Calculated properties

## CsAgBr2 [Cmcm]
r2SCAN+rVV10 results
ρ_calc: 5.03 g/cm³
decomposition energy ΔE_d (compound minus competing phases): -6 meV per atom
cohesive energy: 2.98 eV/atom